DFT results

| crystal | symmetry | theory | E_compound − E_competing phases [meV atom⁻¹] |
|---|---|---|---|
| RbScAl4CSe6 | F-43m | r2SCAN+rVV10 | 0 |